DFT results

In2Ga3Al3N8 in Pm; DFT-PBEsol; mean distance from In to its 4 nearest neighbours 2.109 Å
In4PAs3 in Pm, No. 6; DFT-PBEsol; mean distance from In to its 4 nearest neighbours 2.614 Å
In2Al2P3As in Cm, No. 8; DFT-PBE; mean distance from In to its 4 nearest neighbours 2.566 Å
InGa5P3As3 in Cm, No. 8; DFT-PBEsol; mean distance from In to its 4 nearest neighbours 2.527 Å; mean distance from Ga to its 4 nearest neighbours 2.417 Å
In2Ga6P6AsSb in Cm, No. 8; DFT-PBE; mean distance from In to its 4 nearest neighbours 2.571 Å; mean distance from Ga to its 4 nearest neighbours 2.460 Å
Lu3Pt3In2Sn in Amm2, No. 38; DFT-r2SCAN; mean distance from In to its 4 nearest neighbours 2.806 Å
Al3InP2Sb2 in Cm, No. 8; DFT-PBE; mean distance from In to its 4 nearest neighbours 2.648 Å; mean distance from Al to its 4 nearest neighbours 2.568 Å
In5GaAl2P6Sb2 in Fmm2, No. 42; DFT-r2SCAN; mean distance from In to its 4 nearest neighbours 2.624 Å
In2PAs in Cm, No. 8; DFT-r2SCAN; mean distance from In to its 4 nearest neighbours 2.601 Å
Al5In3P4As2Sb2 in Cm, No. 8; DFT-PBEsol; mean distance from In to its 4 nearest neighbours 2.610 Å; mean distance from Al to its 4 nearest neighbours 2.487 Å
Al2InGa2P3As2 in Cm; DFT-PBE; mean distance from In to its 4 nearest neighbours 2.590 Å; mean distance from Al to its 4 nearest neighbours 2.434 Å
Ba3In2Sb4 in C2/m, No. 12; DFT-PBE; mean distance from In to its 4 nearest neighbours 2.992 Å
In2Ga4P3As3 in Cm; DFT-PBE; mean distance from In to its 4 nearest neighbours 2.621 Å; mean distance from Ga to its 4 nearest neighbours 2.441 Å
In5Ga3P4Sb4 in Pm, No. 6; DFT-PBEsol; mean distance from In to its 4 nearest neighbours 2.655 Å; mean distance from Ga to its 4 nearest neighbours 2.570 Å
Al2InGaN4 in Pm, No. 6; DFT-PBE; mean distance from In to its 4 nearest neighbours 2.138 Å; mean distance from Al to its 4 nearest neighbours 1.917 Å
InGa2P3 in Cmc21, No. 36; DFT-PBE; mean distance from In to its 4 nearest neighbours 2.570 Å
In3Al2PAs4 in Cm, No. 8; DFT-PBE; mean distance from In to its 4 nearest neighbours 2.641 Å
ScAlInN3 in Cc, No. 9; DFT-PBE; mean distance from In to its 4 nearest neighbours 2.184 Å; mean distance from Al to its 4 nearest neighbours 1.929 Å
ScInAl2N4 in Pm, No. 6; DFT-PBEsol; mean distance from In to its 4 nearest neighbours 2.143 Å; mean distance from Sc to its 4 nearest neighbours 2.085 Å